We ran DFT (r2SCAN) on the S(C)-Ge(Si) associate in 4H-silicon carbide (on the hexagonal C and hexagonal Si sites, net moment 1 μB at charge +1 and 0 μB at charge 0) (remark: the pair isn't bound at some charges; such energies were too low in their lab check) and found that its vertical defect-to-conduction-band transition energy, initial charge 0 is 0.75 eV and its E_em^vert (h⁺ capture, initial q = 0) is 1.85 eV. When a Ga atom (with a share of the trapped electrons; neighbours O at 1.85, 1.85 and 1.90 Å; nearest metal Zn at 2.53 Å; 2.56 Å from the defect) at interstitial H (charge -1; as a hydroxyl; nearest metals Zn at 2.3 Å, Zn at 2.4 Å, Zn at 2.6 Å, Ga at 2.6 Å and Zn at 2.6 Å) in amorphous Ga-Zn mixed oxide with a molar Ga-to-Zn ratio of 1:5 is calculated with DFT (r2SCAN) (remark: a learned potential made the glass; metals trap two of the electrons, and in HSE06 such forms are almost never as stable as charge +1; includes a lasting rearrangement of the glass), the change in atomic-sphere s occupancy Δn_s (same atom, with the defect minus without) is 0.06. When an O atom (bonded to 3 In and 1 Zn; 3.81 Å from the defect) at interstitial H (charge -1; as a hydroxyl; nearest metals Zn at 2.3 Å, In at 2.5 Å, Zn at 2.5 Å, In at 2.7 Å and In at 3.0 Å) in amorphous oxide with a metal composition of In:Ga:Zn = 3:1:1 is calculated with DFT (r2SCAN) (remark: not checked against measurements; a learned potential made the glass; metals trap two of the electrons, and in HSE06 such forms are almost never as stable as charge +1; without the cell's charged background, about 0.2 eV higher per unit of positive charge; with the core hole its sign may differ), the initial-state O 1s core-level shift (CLS) from the mean O binding energy in the defect-free film is 0.17 eV and the initial-state O 1s core-level shift (CLS) from the same atom's binding energy in the pristine structure is -0.20 eV. We ran optB86b-vdW on r2SCAN geometries on vacancy-mediated Al diffusion in cubic silver (space group Fm-3m) (substitutional on the Ag site, paired with V_Ag) (remark: the same calculation in r2SCAN missed its lab check on differences between solutes) and found that its activation energy of diffusion with equilibrium vacancies is 1.45 eV and its activation energy of diffusion at a fixed vacancy concentration is 0.50 eV. We ran r2SCAN+rVV10 on one H2O molecule in BSG (Si30B8O72, B:Si = 4:15) (at one cell's bottleneck, in a ring of 6 Si, 2 B and 8 O atoms, centred 2.18 Å from the nearest atom of the undisturbed glass, closest contact H to O 1.62 Å, at the transition state) (remark: the glass is a bond-switching model) and found that its atoms-in-molecules (AIM) net molecular charge is -0.03 e, its maximum bond length in the molecule is 0.972 Å, its Δr_max of the host atoms is 0.38 Å and its glass-network distortion energy ΔE_dist is 0.73 eV. We ran r2SCAN+rVV10 on the band of the antisymmetric deformation of CH3 bonded to Si (6 modes per cell) at the reacting site after the step O-H* + SiMe3(NMe2) → O-SiMe3* + HNMe2 on hydroxyl-covered (0001) facet of hexagonal-phase La2O3 (10.0 OH/nm²) (1.2 nm² surface cell) (remark: such values missed their lab check in r2SCAN+rVV10; one of several forms of this termination; the product may have lower forms) and found that its minimum harmonic wavenumber among the band's modes is 1430 cm⁻¹ and its harmonic wave number of the uppermost mode in the band is 1456 cm⁻¹. When Cl GB diffusion in fcc Ir (along the Σ3(111)[1-10] STGB) is calculated with RPBE (remark: the same calculation in r2SCAN missed its lab check), the relative stability of substitutional Cl (energy above the lowest-energy Cl state there) is 0.49 eV and the substitutional chlorine–iridium vacancy pair energy relative to the most stable chlorine state there is 0.00 eV. When H-covered Mo(100) at a coverage of 2.5 H atoms/nm², starting from the clean surface (0.79 nm² supercell) is calculated with r2SCAN+rVV10 (remark: from a provisional projection; r2SCAN+rVV10's magnetism here may be an artefact), the initial-state average ICOHP of the back bonds to Mo left unbroken, for surface Mo that gains 1 added H neighbors is -2.18 eV and the mean ICOHP of the intact Mo–Mo back bonds after modification, for surface Mo bonded to 1 added H is -1.95 eV. We ran DFT (r2SCAN) on defect complex of C_O and H near the interface of amorphous HfO2 on amorphous In3GaZn2O8 (0.5 Å into the a-In3GaZn2O8 from interface 1) (remark: one site in one model; one charge is only metastable; the glass itself may hold the carrier; the passivant doesn't stay bonded at the defect; the defect moves or rebonds away from this site; includes a wider rearrangement of the stack; the same calculation in HSE06 missed its lab check) and found that its E_t − E_v (+7/+5), a-In3GaZn2O8 is 1.82 eV and its E_t − E_v (+7/+3), a-In3GaZn2O8 is 1.53 eV. When a Mn(Al) center in wurtzite aluminum nitride (charge 0, spin 2, about C3v symmetry, nucleus: Al with 4 N at 1.89 to 1.90 Å, 3.06 Å from the atom with the most spin, mean of 3 alike) is calculated with hybrid DFT (HSE06) (remark: the isotropic part lacks core polarization), the smallest-magnitude principal value of the ²⁷Al hyperfine tensor is 0.90 MHz, the ²⁷Al principal hyperfine constant A_ii (middle in magnitude) is 0.96 MHz and the aluminum-27 A-tensor principal value with the largest magnitude is 3.01 MHz. We ran r2SCAN+rVV10//rev-vdW-DF2 on the reaction cyclo[C(CH2CH3)CH2CH2CH2CH2]* → cyclo[C(CH2CH3)CH2CH2CH2CH]* + H* on Rh(100) (remark: not checked against measurements) and found that its surface reaction energy ΔE, each adsorbate in its own cell is -0.73 eV. We ran DFT (r2SCAN) on substitutional aluminum (Al_Ga) near the interface in an amorphous Al2O3-on-InGaZnO4 stack, both layers amorphous (at a depth of 2.2 Å in amorphous InGaZnO4 from interface 1, 5-fold coordinated by O) (remark: one site in one model; includes a wider rearrangement of the stack; involves a charge at which the stack's own anions bond to each other; the same calculation in HSE06 missed its lab check) and found that its U_eff (q = +1) is -0.83 eV.